DFT results

Within PBEsol, atomic O_ads on the (0001) face of Ru (P6₃/mmc) (non-reconstructed (011̄9) vicinal with terraces of mean width 10.5 Å bounded alternately by A and B steps, O decorating the close-packed A step (square-faceted riser) at a line density of 1 per 8.1 Å, hcp hollow site with 2 step-edge and 1 terrace Ru neighbors) (remark: not checked against measurements) is found to have an energy relative to the most stable terrace site of -0.03 eV.